First-principles data

Within DFT-PBEsol, PdNiSi2 (Pmm2, No. 25) is found to have a density of states N(E) averaged over approximately EF ± 0.2 eV of 0.286 states/eV per atom, an average electron speed at the Fermi level of 6.155 10⁵ m/s, a Hill-averaged shear modulus GH of 44.21 GPa, an E_Hill of 122.5 GPa, a ν (Hill average) of 0.386 and a longitudinal wave velocity of the polycrystalline aggregate of 5.728 km s⁻¹.
LiRh2As (Fm-3m) was studied in DFT (LDA), where its density of states N(E) averaged over approximately EF ± 0.2 eV equals 0.582 states/eV per atom and its average electron speed at the Fermi level equals 2.708 10⁵ m/s.
an Al2CoCu(110) slab (P4/mmm, No. 123) (6.0 Å thick layer) was studied in DFT (LDA), where its density of states N(E) averaged over approximately EF ± 0.2 eV equals 0.589 states/eV per atom.
TiMg (Pm-3m, No. 221) was studied in DFT-PBEsol, where its density of states N(E) averaged over approximately EF ± 0.2 eV equals 0.841 states/eV per atom and its average electron speed at the Fermi level equals 2.055 10⁵ m/s.
L11 NiCu (R-3m) was studied in RPBE (remark: doubtful), where its density of states N(E) averaged over approximately EF ± 0.2 eV equals 0.814 states/eV per atom and its spin polarisation in the vicinity of the Fermi level equals -21.32 %.
a NbNi2In(110) slab (P4/mmm, No. 123) (6.6 Å thick layer) was studied in DFT-PBEsol, where its density of states N(E) averaged over approximately EF ± 0.2 eV equals 0.522 states/eV per atom.
a Ge2SiC(11-20) slab (R3m, No. 160) (8.8 Å thick layer) was studied in DFT-PBE, where its density of states N(E) averaged over approximately EF ± 0.2 eV equals 0.303 states/eV per atom.
Within DFT (LDA), the (010) surface of nisbite (NiSb2) (6.3 Å thick layer) is found to have a density of states N(E) averaged over approximately EF ± 0.2 eV of 0.918 states/eV per atom.
The (110) surface of B2 TiOs (Pm-3m) (6.5 Å film) was studied in DFT-PBEsol, where its density of states N(E) averaged over approximately EF ± 0.2 eV equals 0.845 states/eV per atom.
a WMo(010) slab (Cmmm, No. 65) (11.2 Å thick layer) was studied in PW91 (remark: doubtful), where its density of states N(E) averaged over approximately EF ± 0.2 eV equals 0.758 states/eV per atom.
Within DFT-PBE, LaAu2Si2 (I4/mmm) is found to have a density of states N(E) averaged over approximately EF ± 0.2 eV of 0.283 states/eV per atom.
a Ti2Ga(10-10) slab (P63/mmc, No. 194) (7.8 Å thick layer) was studied in DFT-PBEsol, where its density of states N(E) averaged over approximately EF ± 0.2 eV equals 1.607 states/eV per atom.
A (100)-oriented film of NbMo5 (≈8-Å-thick layer, film plane {111} in the underlying cubic frame) was studied in DFT (LDA), where its density of states N(E) averaged over approximately EF ± 0.2 eV equals 0.874 states/eV per atom.
SnSi2Ge3 (P3m1) was studied in DFT (LDA) (remark: doubtful), where its density of states N(E) averaged over approximately EF ± 0.2 eV equals 0.044 states/eV per atom.
A (001)-oriented film of Au (approximately 12 Å thick, with Ta on the outermost Au sites) was studied in PBE+SOC, where its density of states N(E) averaged over approximately EF ± 0.2 eV equals 1.214 states/eV per atom.
Experiment gives Fe2As (P4/nmm) an ordered moment of 1.28 μB (for Fe, 290 K, Fe I site). Fe2As (P4/nmm, No. 129) was studied in DFT-r2SCAN, where its density of states N(E) averaged over approximately EF ± 0.2 eV equals 0.757 states/eV per atom, its spin polarisation in the vicinity of the Fermi level equals -32.68 % and its max. atomic spin moment ms equals 2.745 μ_B.
a HfTiSi2(010) slab (P21/m, No. 11) (7.4 Å thick layer) was studied in DFT-PBEsol, where its density of states N(E) averaged over approximately EF ± 0.2 eV equals 0.585 states/eV per atom.
Within DFT-PBEsol, a L12 Pd3Fe(111) slab (8.8 Å thick layer) is found to have a density of states N(E) averaged over approximately EF ± 0.2 eV of 0.874 states/eV per atom, a spin polarisation in the vicinity of the Fermi level of -47.88 % and a max. atomic spin moment ms of 3.262 μ_B.
a face-centered cubic Ag(111) slab (9.6 Å thick layer) was studied in DFT-PBEsol, where its density of states N(E) averaged over approximately EF ± 0.2 eV equals 0.310 states/eV per atom.
Within DFT-PBEsol, Pd4GeSi (C2/m, No. 12) is found to have a density of states N(E) averaged over approximately EF ± 0.2 eV of 0.340 states/eV per atom.
a pyrite-type PtSb2(001) slab (9.8 Å thick layer) was studied in DFT (LDA), where its density of states N(E) averaged over approximately EF ± 0.2 eV equals 0.382 states/eV per atom.
Within vdW-DF-C09, TaSnSe4 (P2/m, No. 10) is found to have a density of states N(E) averaged over approximately EF ± 0.2 eV of 0.447 states/eV per atom.
a Mg2PdZn(110) slab (P4/mmm, No. 123) (9.1 Å thick layer) was studied in DFT-PBE, where its density of states N(E) averaged over approximately EF ± 0.2 eV equals 0.396 states/eV per atom.
Within PBE+D3(BJ), a freestanding sheet of TiSSe (P3m1, No. 156) (1-layer slab) is found to have a density of states N(E) averaged over approximately EF ± 0.2 eV of 0.262 states/eV per atom.
Within rev-vdW-DF2, a sheet of PtTe (R-3m) (2 layers) is found to have a density of states N(E) averaged over approximately EF ± 0.2 eV of 0.467 states/eV per atom.
a NiAs-type CrTe(10-10) slab (P63/mmc, No. 194) (3.5 Å thick layer) was studied in DFT (LDA), where its density of states N(E) averaged over approximately EF ± 0.2 eV equals 0.347 states/eV per atom, its spin polarisation in the vicinity of the Fermi level equals 79.12 % and its max. atomic spin moment ms equals 4.258 μ_B.
Within DFT-PBE, the (001) surface of orthorhombic NiGe (Pnma) (5.7 Å film) is found to have a density of states N(E) averaged over approximately EF ± 0.2 eV of 0.561 states/eV per atom.
Within revPBE, a MoRu(11-20) slab (P-6m2, No. 187) (9.6 Å thick layer) is found to have a density of states N(E) averaged over approximately EF ± 0.2 eV of 1.024 states/eV per atom.
a Ni3Sn4(001) slab (C2/m, No. 12) (5.1 Å thick layer) was studied in DFT-PBE, where its density of states N(E) averaged over approximately EF ± 0.2 eV equals 0.754 states/eV per atom.
Within DFT-PBEsol, a MnAu4(110) slab (I4/m, No. 87) (13.6 Å thick layer) is found to have a density of states N(E) averaged over approximately EF ± 0.2 eV of 0.390 states/eV per atom, a spin polarisation in the vicinity of the Fermi level of -23.02 % and a max. atomic spin moment ms of 3.959 μ_B.
The (111) surface of Cd (Fm-3m) (12.6 Å film) was studied in PW91, where its density of states N(E) averaged over approximately EF ± 0.2 eV equals 0.355 states/eV per atom.
The (0001) surface of Mn3Sn (P63/mmc) (8.5 Å film) was studied in vdW-DF-C09, where its density of states N(E) averaged over approximately EF ± 0.2 eV equals 1.211 states/eV per atom, its spin polarisation in the vicinity of the Fermi level equals -0.06 % and its max. atomic spin moment ms equals 2.795 μ_B.